DFT results

Task: estimate the r2SCAN result for BaZrSnO5 (C2/c) (remark: doubtful).
Answer: hole effective mass (harmonic mean over directions) 0.839 m_0

Q: What does LDA (VWN) give for GaYO3 (Pm-3m, cubic)?
A: The hole effective mass (harmonic mean over directions) is 0.877 m_0.

Q: What does HSE06 give for Tl2CaSe2O8 (R-3m, rhombohedral) (remark: doubtful: two programs disagree under PBEsol)?
A: The hole effective mass (harmonic mean over directions) is 2.099 m_0.

Task: estimate the LDA result for Hf2SnSrO6 (R3, rhombohedral).
Answer: hole effective mass (harmonic mean over directions) 1.205 m_0

Task: estimate the PBEsol result for YNa2AsO4 (P2/m, monoclinic).
Answer: hole effective mass (harmonic mean over directions) 0.994 m_0, Voigt–Reuss–Hill shear modulus 56.31 GPa, E_VRH 140.8 GPa, Poisson's ratio (Hill) 0.251 and longitudinal sound velocity v_l (polycrystalline) 6.191 km/s

Q: What does r2SCAN+rVV10 give for α-SnSe (Pnma) (+2.4% shear strain between [100] and [010])?
A: The hole effective mass (harmonic mean over directions) is 0.317 m_0, the median energy of optical transitions is 3.126 eV, the strain energy is 0.807 meV atom⁻¹ and the tangential stress is 0.394 GPa.
As measured, unstrained SnSe (orthorhombic, Pnma) has a hole mass of 0.15 m_e (density-of-states).

Task: estimate the r2SCAN result for Sn3Br4I2 (P-3m1, trigonal) (remark: doubtful).
Answer: hole effective mass (harmonic mean over directions) 1.442 m_0

Task: estimate the TM result for Ar (Fm-3m, cubic) (at 4.5 GPa).
Answer: hole effective mass (harmonic mean over directions) 1.652 m_0

Task: estimate the r2SCAN+D3(BJ) result for SnCl3Br (Pmn21, orthorhombic).
Answer: hole effective mass (harmonic mean over directions) 2.002 m_0

Q: What does PBEsol give for Zn3S2Se (R3m, rhombohedral)?
A: The hole effective mass (harmonic mean over directions) is 0.341 m_0.

Task: estimate the r2SCAN+D4 result for C8H6N2O2Se4 (P-1, triclinic).
Answer: hole effective mass (harmonic mean over directions) 0.524 m_0

Q: What does r2SCAN give for TaPb2ScO6 (I4/m, tetragonal)?
A: The hole effective mass (harmonic mean over directions) is 0.753 m_0 and the relative energy E_rel (reference: Fm-3m structure) is -15.21 meV atom⁻¹.